Calculated properties

## (102) MgHg2CdTe4 surface [I-42m], MgHg2CdTe4-terminated, with MgHg2CdTe4 beneath, from the bulk band edges
hybrid DFT (HSE06) results
electron affinity (EA): 4.53 eV

## (11-1) K4B10O15(OH)4 surface [C2/c], K-terminated, with half a layer of K2H2 and O beneath, from the bulk band edges
hybrid DFT (HSE06) results
electron affinity (EA): -0.36 eV

## (110) VSbO5 surface [C2/c], terminated by O (out of VO), with V (out of VO) and O beneath, from the bulk band edges
DFT (r2SCAN) results
electron affinity (EA): 7.49 eV

## Ag3AsSe3 [R3c], (11-20) surface, ending in Ag over AgSe, from the bulk band edges
hybrid DFT (HSE06) results
electron affinity (EA): 3.60 eV

## (11-1) AgInSeS surface [Cc], Se-terminated, with In beneath, from the bulk band edges
hybrid DFT (HSE06) results
electron affinity (EA): 4.85 eV

## Mn2CrSbO6 [P21/c], (001) surface, ending in 2 O over CrSb, from the bulk band edges
r2SCAN+U results
electron affinity (EA): 3.33 eV

## (0001) SrZnPdF6 surface [P312], terminated by half a layer of ZnPd, with 3 F beneath, from the bulk band edges
DFT (r2SCAN) results
electron affinity (EA): 4.46 eV

## (011) MnFe(BO3)2 surface [P-1], terminated by 2 O, with MnFeB2O2 beneath, from the bulk band edges
hybrid DFT (HSE06) results
electron affinity (EA): 5.90 eV

## merwinite (Ca3MgSi2O8), (101)-oriented surface, Ca-terminated, with Ca2O2 beneath, from the bulk band edges
hybrid DFT (HSE06) results
electron affinity (EA): -0.83 eV

## (2-10) Li2CuW2O8 surface [P-1], terminated by O (out of CuO4), with LiO2, W, CuO3 (out of CuO4) and W beneath, from the bulk band edges
DFT (r2SCAN) results
electron affinity (EA): 6.27 eV

## (01-12) FeAlF6 surface [R-3], F-terminated, with 2 F beneath, from the bulk band edges
hybrid DFT (HSE06) results
electron affinity (EA): 7.12 eV

## (111) SbSe2 surface [C2/m], Se-terminated, with Se and Sb beneath, from the bulk band edges
hybrid DFT (HSE06) results
electron affinity (EA): 4.35 eV